Computed values

(100)-oriented Y₂Sc₃Rh₂ surface in C2/m, top layer Sc, then Sc and YRh and, on the other side, top layer Sc, then YRh
functional: DFT-r2SCAN
mean surface excess energy per unit area: 1.10 J/m2
average tensile surface stress (τ11 + τ22)/2: 0.7 N/m